| compound | case | theory | remark | result |
|---|---|---|---|---|
| Ru (0001), bare | reaction [C4H9S]* + SiH3(NiPr2) → NiPr2* + [C4H9S]SiH3 (SiH3(NiPr2) = (diisopropylamino)silane) at a full inhibitor layer of butanethiol (bound by BuSH → C4H9S* + ½ H2; 5.7 per nm²), less one molecule per cell,, 1.57 nm² periodic slab model | optB88-vdW//r2SCAN+rVV10 | not checked against measurements; from a constrained structure, not a true saddle | transition-state energy referenced to the reactants at infinite separation 3.04 eV; activation barrier relative to the adsorbed state 3.80 eV |
| amorphous Si3N4 with 4.3×10¹⁴ cm⁻² NH2 and 4.3×10¹⁴ cm⁻² NH | reaction N-H* + Mo(NMe2)4 → N-Mo(NMe2)3* + HNMe2 (Mo(NMe2)4 = tetrakis(dimethylamido)molybdenum), 1.16 nm² periodic slab model | rev-vdW-DF2//r2SCAN+rVV10 | r2SCAN+rVV10 missed its lab check on barriers; its edge-sharing tetrahedra may be unusually reactive; one patch of a glass that a learned potential made; the slab has a lower form | transition-state energy referenced to the reactants at infinite separation 0.03 eV |
| bare TiN(100) surface | reaction Ru(tmm)(CO)3 → Ru(tmm)(CO)2* + CO* (Ru(tmm)(CO)3 = tricarbonyl(trimethylenemethane)ruthenium) at a full inhibitor layer of benzotriazole (bound by benzotriazole → C6H4N3* + ½ H2; 5.0 per nm²), 1.78 nm² periodic slab model | rev-vdW-DF2//r2SCAN+rVV10 | not checked against measurements; a surface atom is drawn up, over an unknown barrier; from a constrained structure, not a true saddle; its electronic state is in doubt | transition-state energy referenced to the reactants at infinite separation 6.09 eV; activation barrier relative to the adsorbed state 6.40 eV; ΔETS = ETS(with inhibitor) − ETS(without inhibitor), best site on each surface 6.38 eV |
| amorphous Ta2O5 film surface with an areal OH density of 4.7/nm² | reaction [C5H7O2]* + Hf(NMe2)4 → NMe2* + [C5H7O2]Hf(NMe2)3* (Hf(NMe2)4 = tetrakis(dimethylamido)hafnium) at a full inhibitor layer of acetylacetone (enol) (bound by Hacac + OH* → C5H7O2* + H2O; 3.1 per nm²), less one molecule per cell,, 1.27 nm² periodic slab model | r2SCAN+rVV10 | not checked against measurements; from a constrained structure, not a true saddle; one patch of a glass that a learned potential made; the slab has a lower form | transition-state energy referenced to the reactants at infinite separation -0.98 eV |
| amorphous SiO2 with 4.1 OH per nm² | reaction [C2H3O2]* + Hf(NEtMe)4 → NEtMe* + [C2H3O2]Hf(NEtMe)3 (Hf(NEtMe)4 = tetrakis(ethylmethylamido)hafnium) at a full inhibitor layer of acetic acid (bound by AcOH + OH* → C2H3O2* + H2O; 3.4 per nm²), less one molecule per cell,, 1.45 nm² cell | HSE06-D3(BJ)//r2SCAN+rVV10 | not checked against measurements; from a constrained structure, not a true saddle; one patch of a glass that a learned potential made; the slab has a lower form | transition-state energy referenced to the reactants at infinite separation -0.19 eV; activation barrier relative to the adsorbed state 0.70 eV |
| W (110), bare | reaction HfI4 → HfI3* + I* at a full inhibitor layer of butanethiol (bound by BuSH → C4H9* + S* + ½ H2; 2.7 per nm²), 1.48 nm² periodic slab model | rev-vdW-DF2//r2SCAN+rVV10 | not checked against measurements; from a constrained structure, not a true saddle; the inhibitors move aside, over an unknown barrier; the top may be a constrained point on the way into the layer | transition-state energy referenced to the reactants at infinite separation -0.08 eV; ΔETS = ETS(with inhibitor) − ETS(without inhibitor), best site on each surface 4.62 eV |
| amorphous Al2O3 with 7.2 OH per nm² | reaction O-H* + MoCl5 → O-MoCl4* + HCl at a full inhibitor layer of butyltrihydroxysilane (bound by Si(nBu)(OH)3 + OH* → SiC4H11O3* + H2O; 3.6 per nm²), less one molecule per cell,, 1.11 nm² cell | HSE06-D3(BJ)//r2SCAN+rVV10 | not checked against measurements; an unconfirmed saddle; one patch of a glass that a learned potential made; the reference layer relaxed to a lower form; the slab has a lower form | transition-state energy referenced to the reactants at infinite separation -1.21 eV; activation barrier relative to the adsorbed state 0.18 eV; ΔETS = ETS(with inhibitor) − ETS(without inhibitor), best site on each surface 0.24 eV |
| bare Cu(111) | reaction [C2H3O2]* + HfCp2Cl2 → Cl* + [C2H3O2]Hf(C5H5)2Cl* (HfCp2Cl2 = dichlorobis(cyclopentadienyl)hafnium) at a full inhibitor layer of acetic acid (bound by AcOH → C2H3O2* + ½ H2; 6.7 per nm²), less one molecule per cell,, 1.48 nm² cell | r2SCAN+rVV10 | not checked against measurements | transition-state energy referenced to the reactants at infinite separation 0.46 eV; activation barrier relative to the adsorbed state 1.14 eV; ΔE, separated reactants → adsorbed products -1.14 eV |
| Si28B24N54C8H10 model of amorphous SiBCN with 8 at.% hydrogen | reaction B-N + H2O → B-OH + H-N of one molecule with one B-N bond, site-averaged over 3 representative bonds | r2SCAN+rVV10 | barely checked against measurements; the glass is a bond-switching model; this glass's gap and easiest reactions may be those of defects; probably about 0.2 eV too low, to judge by coupled cluster on molecules; many such bonds gave no path; at some sites the attacked bond doesn't fully break | transition-state energy relative to the gas-phase molecule and pristine glass 0.91 eV; ETS − E(lowest state of the molecule beside the bond) 1.58 eV |
| 7 at.% F-doped silica glass (SiOF) modeled as Si36F8O68 | reaction Si-F + HF → Si-F + HF of one molecule with one Si-F bond, at one 1.58 Å bond picked for a low transition state, with the attacked Si bonded to F at 1.58, O at 1.60, O at 1.61 and O at 1.61 Å, and the leaving F to Si at 1.58 Å, the 1st of 2 such | r2SCAN+rVV10 | barely checked against measurements; the glass is a bond-switching model; probably about 0.2 eV too low, to judge by coupled cluster on molecules | transition-state energy relative to the gas-phase molecule and pristine glass 0.95 eV; ETS − E(lowest state of the molecule beside the bond) 1.43 eV |
| amorphous HfO2 with 6.7 OH per nm² | reaction MoO2Cl2 → MoO2Cl* + Cl* at a full inhibitor layer of trimethoxy(propyl)silane (bound by Si(nPr)(OMe)3 + H* → SiC5H13O2* + CH4O; 2.5 per nm²), less one molecule per cell,, 1.19 nm² cell | HSE06-D3(BJ)//r2SCAN+rVV10 | not checked against measurements; from a constrained structure, not a true saddle; one patch of a glass that a learned potential made | transition-state energy referenced to the reactants at infinite separation -1.43 eV; activation barrier relative to the adsorbed state 0.21 eV; ΔETS = ETS(with inhibitor) − ETS(without inhibitor), best site on each surface 0.41 eV |
| disordered RuO2 layer on Ru(0001), with 3.8 OH per nm² (a model of ruthenium's native oxide) | reaction MoF6 → MoF5* + F*, 1.57 nm² cell | RPBE//r2SCAN+rVV10 | r2SCAN+rVV10 missed its lab check on barriers; a lower path may exist; a structure isn't fully relaxed; its electronic state is in doubt; one patch of a glass that a learned potential made; the saddle may be that of another motion | transition-state energy referenced to the reactants at infinite separation 0.71 eV |
| Mo (110), bare | reaction [C4H10O3P]* + Mo(PhEt)2 → [C4H10O3P]Mo(PhEt)* + PhEt (Mo(PhEt)2 = bis(ethylbenzene)molybdenum) at a full inhibitor layer of butylphosphonic acid (bound by BuPO3H2 → PC4H10O3* + ½ H2; 5.9 per nm²), 1.54 nm² periodic slab model | optB88-vdW//r2SCAN+rVV10 | not checked against measurements; a structure isn't fully relaxed; from a constrained structure, not a true saddle | transition-state energy referenced to the reactants at infinite separation 6.68 eV; activation barrier relative to the adsorbed state 7.38 eV |
| Pt (111), bare | reaction MoCl5 → MoCl4* + Cl* at a full inhibitor layer of acetic acid (bound by AcOH → C2H3O2* + ½ H2; 7.2 per nm²), less one molecule per cell,, 1.67 nm² periodic slab model | rev-vdW-DF2//r2SCAN+rVV10 | not checked against measurements; the inhibitors move aside, over an unknown barrier | transition-state energy referenced to the reactants at infinite separation 0.46 eV; ΔETS = ETS(with inhibitor) − ETS(without inhibitor), best site on each surface 2.82 eV; ΔE, separated reactants → adsorbed products 0.43 eV |
| hydrogenated amorphous silicon, with 10% H (modelled as H12Si108) | reaction Si-Si + H2 → Si-H + H-Si of one molecule with one Si-Si bond, at one 2.33 Å bond picked as typical, with the attacked Si bonded to 4 Si, and the leaving Si to 4 Si at angles of 89°, 111° and 134° to the bond | rev-vdW-DF2 on r2SCAN+rVV10 geometries | barely checked against measurements; a learned potential made the glass; other bonds change too; some cells of the glass have a lower form; probably about 0.2 eV too low, to judge by coupled cluster on molecules | transition-state energy relative to the gas-phase molecule and pristine glass 1.68 eV |
| amorphous SiC:H with a hydrogen content of 42 at.% (simulation cell Si40C44H60) | reaction Si-Si + HCl → Si-Cl + H-Si of one molecule with one Si-Si bond, at one 2.49 Å bond picked for a low product, with the attacked Si bonded to 1 H, 2 C and 1 Si, and the leaving Si to 3 C and 1 Si at angles of 98°, 107° and 135° to the bond | r2SCAN on r2SCAN+rVV10 geometries | barely checked against measurements; the glass is a bond-switching model; probably about 0.2 eV too low, to judge by coupled cluster on molecules; the highest of 3 saddles | transition-state energy relative to the gas-phase molecule and pristine glass 2.51 eV; ETS − E(lowest state of the molecule beside the bond) 1.91 eV |
| Si2N2O (amorphous) | reaction Si-N + NH3 → Si-NH2 + H-N of one molecule with one Si-N bond, one typical 1.69 Å Si–N bond, bonded neighbours: 1 O and 3 N for the target Si, 3 Si for the outgoing N, whose back-bonds lie at 90° and 156° to the bond | rev-vdW-DF2 on r2SCAN+rVV10 geometries | barely checked against measurements; a learned potential made the glass; probably about 0.2 eV too low, to judge by coupled cluster on molecules; the attacked bond doesn't fully break; a higher saddle may lie on the way | transition-state energy relative to the gas-phase molecule and pristine glass 2.41 eV; ETS − E(lowest state of the molecule beside the bond) 1.47 eV |
| hydroxylated monoclinic ZrO2(-111), with 4.5 bridging OH per nm² | reaction [C6H5N]H* + HfCl4 → [C6H5N]HfCl3* + HCl at a full inhibitor layer of aniline (bound by aniline + OH* → C6H6N* + H2O; 2.3 per nm²), 1.33 nm² cell | rev-vdW-DF2//r2SCAN+rVV10 | not checked against measurements; a higher saddle may lie on the way; from a constrained structure, not a true saddle; the true top may be higher | transition-state energy referenced to the reactants at infinite separation -0.17 eV; activation barrier relative to the adsorbed state 1.06 eV |